[LDA (VWN)] SnTiTe4 (P-3m1), at 1.5 GPa: DOS within ~0.2 eV of EF = 0.568 states/eV per atom
[MACE-MPA-0 (machine-learned potential)] Sr₂InTaO₆ (No. 12): formation energy = -2.84 eV atom⁻¹
[hybrid DFT (HSE06)] YAl₅N₆ (No. 156): theoretical energy gap = 3.69 eV
[DFT (r2SCAN)] NiAs-type ZrTe: a-axis lattice constant = 3.763 angstrom, cell length c = 7.870 angstrom, mass per unit volume = 7.529 g/cm^3, mean nearest-neighbour distance = 2.931 angstrom; vs observed: a = 3.953, c = 6.647 Å (NiAs type)